DFT results

1. amorphous SiBCN with 8% H (modelled as Si28B24N54C8H10), reaction B-C + HBr → B-Br + H-C of one molecule with one B-C bond, at one 1.57 Å bond picked as typical, with the attacked B bonded to 2 N and 1 C, and the leaving C to 2 B and 2 Si at angles of 108°, 113° and 114° to the bond: r2SCAN+rVV10 (remark: this method missed its lab check on reaction energies; the glass is a bond-switching model; this glass's gap and easiest reactions may be those of defects) ΔrG at 25 °C and gas partial pressures of 1 bar each 2.32 eV, ΔrG at 400 °C and gas partial pressures of 1 bar each 2.96 eV, ΔrG at 900 °C and gas partial pressures of 1 bar each 3.79 eV
2. GeO2 (amorphous), reaction Ge-O + NH3 → Ge-NH2 + H-O of one molecule with one Ge-O bond, bond length 1.76 Å at the one typical bond chosen, Ge–O bonds of the attacked Ge 1.76, 1.76, 1.76, 1.77 Å, leaving O with 2 Ge neighbours at an angle of 126° to the bond: r2SCAN+rVV10 (remark: this method missed its lab check on reaction energies; a learned potential made the glass; other bonds change too; includes a lasting rearrangement of the glass) ΔrG at 25 °C and gas partial pressures of 1 bar each 0.41 eV, ΔrG at 400 °C and gas partial pressures of 1 bar each 1.03 eV, ΔrG at 900 °C and gas partial pressures of 1 bar each 1.82 eV
3. GeSe (amorphous), reaction Ge-Ge + H2 → Ge-H + H-Ge of one molecule with one Ge-Ge bond, at one 2.52 Å bond picked as typical, with the attacked Ge bonded to 4 Ge, and the leaving Ge to 2 Se and 2 Ge at angles of 85°, 114° and 120° to the bond: r2SCAN+rVV10 (remark: this method missed its lab check on reaction energies; a learned potential made the glass; other bonds change too) ΔrG at 25 °C and gas partial pressures of 1 bar each 1.30 eV, ΔrG at 400 °C and gas partial pressures of 1 bar each 1.78 eV, ΔrG at 900 °C and gas partial pressures of 1 bar each 2.40 eV
4. As2Se3 (amorphous), reaction As-As + HF → As-F + H-As of one molecule with one As-As bond, single bond picked as typical, 2.51 Å, attacked As with Se/As neighbour counts 2/1, leaving As with Se/As counts 2/1, angles 94° and 101° to the bond: r2SCAN+rVV10 (remark: this method missed its lab check on reaction energies; a learned potential made the glass) ΔrG at 25 °C and gas partial pressures of 1 bar each 1.14 eV, ΔrG at 400 °C and gas partial pressures of 1 bar each 1.69 eV, ΔrG at 900 °C and gas partial pressures of 1 bar each 2.37 eV
5. Si42C10O64 model of amorphous silicon oxycarbide containing 9 at.% carbon and no hydrogen, reaction Si-O + HBr → Si-Br + H-O of one molecule with one Si-O bond, a single typical 1.67 Å bond between the attacked Si (bound to 3 O, 1 C) and the leaving O (bound to 2 Si, bond angle 131°): r2SCAN+rVV10 (remark: this method missed its lab check on reaction energies; the glass is a bond-switching model) ΔrG at 25 °C and gas partial pressures of 1 bar each 1.71 eV, ΔrG at 400 °C and gas partial pressures of 1 bar each 2.31 eV, ΔrG at 900 °C and gas partial pressures of 1 bar each 3.10 eV
6. Si22C22O33H66 model of organosilicate glass (SiCOH) with a methyl-to-silicon ratio of 1, reaction Si-O + CH3OH → Si-OCH3 + H-O of one molecule with one Si-O bond, scissile bond of 1.63 Å chosen to give a low-energy transition structure, attacked Si center bearing 3 O and 1 C, departing O 2-fold coordinated by Si with a bond angle of 132°: r2SCAN+rVV10 (remark: this method missed its lab check on reaction energies; the glass is a bond-switching model) ΔrG at 25 °C and gas partial pressures of 1 bar each 0.62 eV, ΔrG at 400 °C and gas partial pressures of 1 bar each 1.27 eV, ΔrG at 900 °C and gas partial pressures of 1 bar each 2.09 eV
7. GeS2 (amorphous), reaction S-S + CH3OH → S-OCH3 + H-S of one molecule with one S-S bond, at one 2.06 Å bond picked for a low product, with the attacked S bonded to 1 S and 1 Ge, and the leaving S to 1 S and 1 Ge at an angle of 95° to the bond: r2SCAN+rVV10 (remark: this method missed its lab check on reaction energies; a learned potential made the glass) ΔrG at 25 °C and gas partial pressures of 1 bar each 0.94 eV, ΔrG at 400 °C and gas partial pressures of 1 bar each 1.55 eV, ΔrG at 900 °C and gas partial pressures of 1 bar each 2.31 eV
8. amorphous Al2SiO5, reaction Al-O + H2 → Al-H + H-O of one molecule with one Al-O bond, at one 1.92 Å bond picked for a low transition state, with the attacked Al bonded to 5 O, and the leaving O to 3 Al at angles of 124° and 127° to the bond: r2SCAN+rVV10 (remark: this method missed its lab check on reaction energies; a learned potential made the glass; the search is unsure in glasses with a metal) ΔrG at 25 °C and gas partial pressures of 1 bar each 1.07 eV, ΔrG at 400 °C and gas partial pressures of 1 bar each 1.58 eV, ΔrG at 900 °C and gas partial pressures of 1 bar each 2.27 eV
9. a-Si:H with 10 at.% H (H12Si108 model), reaction Si-H + HCl → Si-Cl + H2 of one molecule with one Si-H bond, attack on Si at one representative 1.5 Å bond, its nearest-neighbour distances being 1.50 Å to H and 2.33, 2.35 and 2.48 Å to Si, with the outgoing H attached to 1 Si: r2SCAN+rVV10 (remark: this method missed its lab check on reaction energies; a learned potential made the glass; some cells of the glass have a lower form) Gibbs free energy of reaction at 25 °C with the byproduct released to the gas phase and each gas at 1 bar -0.40 eV, Gibbs free energy of reaction at 400 °C with the byproduct released to the gas phase and each gas at 1 bar -0.30 eV, Gibbs free energy of reaction at 900 °C with the byproduct released to the gas phase and each gas at 1 bar -0.20 eV
10. InGaZnO4 (amorphous), reaction In-O + HBr → In-Br + H-O of one molecule with one In-O bond, one scissile bond of 2.19 Å picked for a low-energy TS, attacked In centre bearing 6 O, departing O bearing 1 Zn and 3 In at 93°, 98° and 128° to the scissile bond: r2SCAN+rVV10 (remark: this method missed its lab check on reaction energies; a learned potential made the glass; other bonds change too; the search is unsure in glasses with a metal; the molecule falls apart with no barrier; the attacked bond doesn't fully break) ΔrG at 25 °C and gas partial pressures of 1 bar each 0.68 eV, ΔrG at 400 °C and gas partial pressures of 1 bar each 1.27 eV, ΔrG at 900 °C and gas partial pressures of 1 bar each 2.04 eV
11. SrTiO3 (amorphous), reaction Sr-O + HCl → Sr-Cl + H-O of one molecule with one Sr-O bond, one representative site: d(Sr–O) = 2.48 Å, attacked Sr neighbors 6 O, leaving O neighbors 1 Ti + 3 Sr, ∠Sr–O–X = 99°, 110°, 149° from this bond: r2SCAN+rVV10 (remark: this method missed its lab check on reaction energies; a learned potential made the glass; other bonds change too; the search is unsure in glasses with a metal; the molecule falls apart with no barrier; the attacked bond doesn't fully break) ΔrG at 25 °C and gas partial pressures of 1 bar each 0.22 eV, ΔrG at 400 °C and gas partial pressures of 1 bar each 0.80 eV, ΔrG at 900 °C and gas partial pressures of 1 bar each 1.54 eV
12. Al3O3N (amorphous), reaction Al-N + H2 → Al-H + H-N of one molecule with one Al-N bond, attack at Al with 2 O and 2 N nearest neighbors, breaking a typical 1.85 Å bond to N, which has 4 Al neighbors and bond angles of 85°, 107° and 125° with that bond: r2SCAN+rVV10 (remark: this method missed its lab check on reaction energies; a learned potential made the glass; other bonds change too; the search is unsure in glasses with a metal; the attacked bond doesn't fully break) ΔrG at 25 °C and gas partial pressures of 1 bar each 2.55 eV, ΔrG at 400 °C and gas partial pressures of 1 bar each 3.05 eV, ΔrG at 900 °C and gas partial pressures of 1 bar each 3.73 eV